Computed values

At the mBEEF level, the Se(Sb)[0] defect (site 3 of 3) in rhombohedral InSb3SeTe5 (R3m, No. 160) (40-atom supercell) (remark: doubtful) shows an average DOS within approximately ±0.4 eV of the Fermi level of 0.197 states/eV per atom.